{"compound": "reaction Mo((CH3)3CN)2(N(CH3)2)2* → Mo(CH3C(CH2)(CH3)N)((CH3)3CN)(N(CH3)2)2* + H* on Mo(110) precovered with 9.1 H per nm²", "system": "surface cell area 1.75 nm²", "method": "RPBE//rev-vdW-DF2", "remark": "the reactant is unbound in this method, so this means little", "activation energy from the adsorbed reactant [eV]": 1.12}
{"compound": "CH₂C(O)NC(ads) → CHC(O)NC(ads) + H(ads) on the Ru(101̄5) surface", "method": "rev-vdW-DF2", "remark": "this method missed its lab check", "activation energy from the adsorbed reactant [eV]": 0.76}
{"compound": "elementary step Ni(CO)₂* + * → Ni(CO)* + CO* on Si-terminated NiSi₂(111)", "method": "r2SCAN+rVV10//rev-vdW-DF2", "remark": "the same calculation in rev-vdW-DF2 missed its lab check", "activation energy from the adsorbed reactant [eV]": 0.67}
{"compound": "the reaction CH4* → CH3* + H* on W(110)", "method": "RPBE//rev-vdW-DF2", "activation energy from the adsorbed reactant [eV]": 0.98, "Ea,app (from the gas-phase reactant) [eV]": 1.05}
{"compound": "dissociation of adsorbed AlFI into adsorbed AlF and I on the Al/Co-terminated CoAl(110) surface", "method": "optB88-vdW//rev-vdW-DF2", "remark": "the same calculation in rev-vdW-DF2 missed its lab check; a bond is so stretched that an adsorbate may be little more than its pieces", "activation energy from the adsorbed reactant [eV]": 0.20}
{"compound": "Mo(NH₂)(HF)F₃* dissociation to Mo(NH₂)F₃* + HF* on β-Mo₂N(001) (Mo/N termination)", "method": "RPBE//rev-vdW-DF2", "remark": "the top lies below the separated reactants or products", "activation energy from the adsorbed reactant [eV]": -0.01}
{"compound": "the reaction Al(CH3CH(CH2)CH3)3Cl* → Al(CH3CH(CH2)CH3)2Cl* + CH3CH(CH2)CH3* on Al-terminated Al3Ta(110)", "method": "r2SCAN+rVV10//rev-vdW-DF2", "remark": "the same calculation in rev-vdW-DF2 missed its lab check; an earlier saddle may be higher; only an estimate, as no saddle converged; further bonds break past the saddle", "activation energy from the adsorbed reactant [eV]": 0.54}
{"compound": "the reaction HCN* → CH* + N* on Si-terminated PtSi(011) (axes b < a < c)", "method": "rev-vdW-DF2", "remark": "this method missed its lab check; the surface itself rearranges; a much lower path may exist", "activation energy from the adsorbed reactant [eV]": 2.12, "Ea,app (from the gas-phase reactant) [eV]": 0.95}
{"compound": "reaction cyclo[C(CH3)CHC(CH3)OSiO]* → SiOC(CH3)(CHC(CH3)(O))* on Rh(111)", "method": "r2SCAN+rVV10//rev-vdW-DF2", "remark": "the same calculation in rev-vdW-DF2 missed its lab check; the slab's lower magnetic state isn't used", "activation energy from the adsorbed reactant [eV]": 0.27}
{"compound": "SiH₂Br₂(ads) → SiHBr₂(ads) + H(ads) on Si-terminated tetragonal MoSi₂(112)", "method": "r2SCAN+rVV10//rev-vdW-DF2", "remark": "the same calculation in rev-vdW-DF2 missed its lab check", "activation energy from the adsorbed reactant [eV]": 0.41, "Ea,app (from the gas-phase reactant) [eV]": -0.07}
{"compound": "*CO₂ → *CO + *O on Ir(111) predosed with oxygen to 5.8 atoms nm⁻²", "system": "surface cell area 1.03 nm²", "method": "r2SCAN+rVV10//rev-vdW-DF2", "remark": "the same calculation in rev-vdW-DF2 missed its lab check on clean surfaces' barriers; the barrier may be too high, as the path starts above the reactants' lowest state", "activation energy from the adsorbed reactant [eV]": 0.88, "reverse Ea relative to isolated adsorbed products [eV]": 1.32, "Ea,app (from the gas-phase reactant) [eV]": 0.51, "change in transition-state energy from the clean surface, with both energies relative to the gas [eV]": 0.35}
{"compound": "HfNI* dissociation to HfN* + I* on HfN(100) (Hf/N termination)", "method": "optB88-vdW//rev-vdW-DF2", "remark": "the same calculation in rev-vdW-DF2 missed its lab check; the program warned about an electronic state; the saddle has no imaginary mode on a rigid slab; the saddle is mainly another motion than the bond's breaking", "activation energy from the adsorbed reactant [eV]": 0.44}
{"compound": "reaction cyclo[CH(SiH2)CHCHCHCH]* → cyclo[CH(SiH)CHCHCHCH]* + H* on Si-terminated ZrSi2(021) (axes c < a < b)", "method": "rev-vdW-DF2", "remark": "this method missed its lab check", "activation energy from the adsorbed reactant [eV]": 0.54}
{"compound": "the reaction CoI2* → CoI* + I* on Si-terminated CoSi2(111)", "method": "RPBE//rev-vdW-DF2", "activation energy from the adsorbed reactant [eV]": 0.30}
{"compound": "reaction tmeda* → CH3N(CH3)CH2CHN(CH3)CH3* + H* on Al/Ni-terminated NiAl(110)", "system": "tmeda: tetramethylethylenediamine", "method": "rev-vdW-DF2", "remark": "this method missed its lab check", "activation energy from the adsorbed reactant [eV]": 1.18, "Ea,app (from the gas-phase reactant) [eV]": -0.27}
{"compound": "CO(ads) → C(ads) + O(ads) over Al-terminated RuAl (100)", "method": "RPBE//rev-vdW-DF2", "activation energy from the adsorbed reactant [eV]": 1.00, "Ea,app (from the gas-phase reactant) [eV]": 0.41}
{"compound": "elementary step Al(C₂H₅)₃* → Al(C₂H₅)₂* + C₂H₅* on Al₃Sc(111) with mixed Al/Sc termination", "method": "rev-vdW-DF2", "remark": "this method missed its lab check", "activation energy from the adsorbed reactant [eV]": 0.18, "Ea,app (from the gas-phase reactant) [eV]": -1.25}